DFT results

Compound, System, Theory, Remark, Result
unsupported (-111) nanosheet comprising 2 cationic layers of m-ZrO2 (P21/c), "per face and per 44 Å² cell: 4 O exchanged, each for 2 F", one-shot HSE06 on r2SCAN+rVV10 orbitals and geometries, not checked against measurements; it may have no barrier to the lower form; only metastable, "surface energy (mean of both faces, relative to the crystal and free HF and H2O at 0 K) -0.89 J m⁻²; excess energy over the bulk monoclinic (P21/c) polymorph and free HF and H2O molecules at 0 K -612.9 meV per cation; E_sub per substitution of 2 F for one O on the pristine slab, using HF and producing H2O (negative when energetically favoured) -1.317 eV; ΔIP vs. bare film (bulk VBM reference, mean of both surfaces) 2.77 eV"
free-standing (100) slab of nonpolar orthorhombic (Pbcn) HfO2 with 6 cation layers, "orientation given for a 4.9 × 5.7 × 5.2 Å bulk cell, each surface carrying 1 adsorbed H2O per 30 Å²", r2SCAN on r2SCAN+rVV10 geometries, the same calculation in r2SCAN+rVV10 missed its lab check, "surface energy (mean of both faces, relative to the crystal and free H2O at 0 K) 0.96 J m⁻²; energy of adsorption on the initially bare film, per H2O (negative when energetically favoured) -2.139 eV"
a free-standing (-111) film of 4 cation layers cut from monoclinic (P21/c) Hf0.5Zr0.5O2, "Hf and Zr in alternate planes, bare", PBEsol in Quantum ESPRESSO on r2SCAN+rVV10 geometries, not checked against measurements, surface energy (mean of both faces) 1.14 J m⁻²